| crystal | space group | theory | result |
|---|---|---|---|
| SrH2PbO2BrCl | Cm | HSE06 | cell volume per atom 19.2 Å^3/atom |
| AlB₂ | P6/mmm, #191 | WC+SOC | average DOS within approximately ±0.2 eV of the Fermi level 0.124 states/eV per atom |
| BaSrSnGe | Amm2, #38 | r2SCAN | formation energy from the elements -0.75 eV per atom |
| HfTiSe₂Te₂ | Pm, #6 | r2SCAN+D3(BJ) | cell volume per atom 26.3 Å^3/atom |